GaAuTiSc (space group P4mm), lattice parameters set to ScTiIrGa values | DFT-LDA | calculated bandgap: 0.00 eV
MgCeSn (space group I4/mmm), +1% biaxial strain in the (100) plane | DFT-LDA | calculated bandgap: 0.00 eV
In2NiZr6 (space group P-62m) | hybrid DFT (HSE06) | calculated bandgap: 0.00 eV
InHgCsBr6 (space group P312) | HSE12 | calculated bandgap: 3.74 eV
Zn4Cu2Cd (space group I4/mmm) | WC | calculated bandgap: 0.00 eV
AlSc2N3 (space group I4/mmm), +1.5% axial strain in the [001] direction | QSGW | calculated bandgap: 1.84 eV
NbO2 (space group Pa-3) | PBEsol+DMFT | calculated bandgap: 0.00 eV; vs observed: NbO2 (I41/a): band gap = 0.88 eV
Pd9InSb2 (space group P-3m1), on the lattice of Ni9InSb2 | hybrid DFT (HSE06) | calculated bandgap: 0.00 eV